| Compound | Space group | System | Functional | Net moment [μB per atom] |
|---|---|---|---|---|
| Mn2 Ni2 Pd1 Pt1 | P4/mmm | under 2 GPa | HSE06 | 1.75 |